Calculated properties

compound & system & method & remark & passivation reaction energy (negative if exothermic) exchanging atoms with hcp Y and hcp Hf (Fermi level at mid-gap of amorphous In2O3) [eV] \\
\hline
V_O–Y complex (2 Y in place of 2 Hf adjacent to the vacancy) near the HfO$_2$/In$_2$O$_3$ interface (both amorphous) & 0.0 angstroms inside the HfO$_2$ (amorphous) from interface 1 & HSE06 & one site in one model; a lower structure may be missing; a hybrid's energy for a metal is a doubtful reference; not checked against measurements & 3.75 \\